First-principles data

Q: What does transition-state theory on rev-vdW-DF2//r²SCAN+rVV10 (no better than guessing on published processes) give for the initial uptake of tetrakis(tert-butoxo)hafnium with no inhibitor on bare Cu(111) versus amorphous Si3N4 with 4.3 NH2 and 4.3 NH per nm² (10 Pa precursor partial pressure) (remark: this method missed its lab check on sticking probabilities; first steps on ideal surfaces, not a film's selectivity; one patch of a glass that a learned potential made; the slab has a lower form; this approach missed its lab check on selectivity)?
A: The decadic logarithm of the uptake rate ratio r(Cu(111))/r(Si3N4) at 150 °C is -2.0.